{"compound": "Sc5PSe4", "space_group": "I4/m", "method": "r²SCAN+rVV10", "formation energy [eV per atom]": -1.9}
{"compound": "La3AlO6", "space_group": "Cmc21", "method": "r2SCAN", "formation energy [eV per atom]": -3.6}
{"compound": "orthorhombic yttrium tungsten nitride YWN2", "space_group": "Pnma", "method": "r2SCAN", "formation energy [eV per atom]": -1.3}
{"compound": "Ag2BeSnS4", "space_group": "I-4", "method": "HSE06+D3", "formation energy [eV per atom]": -0.5}